HSE06 on r2SCAN geometries run on low-density amorphous InGaZnO₄ (4.75 g/cm³), In atom (neighbours O at 2.03, 2.12 and 2.16 Å; H at 1.71 Å; nearest metal Zn at 3.03 Å; 1.71 Å from the defect) at an O vacancy holding two H (charge +2; as one H on metal and a hydroxyl; the missing O was bonded to 2 In and 1 Zn; nearest metals In at 2.0 Å, Zn at 2.5 Å, Zn at 2.8 Å, Zn at 3.7 Å and Ga at 4.0 Å) (remark: such values missed their lab check, which had only other elements; a learned potential made the glass; includes a lasting rearrangement of the glass) finished: quadrupole coupling C_Q of ¹¹⁵In = -495 MHz, field-gradient asymmetry η = 0.08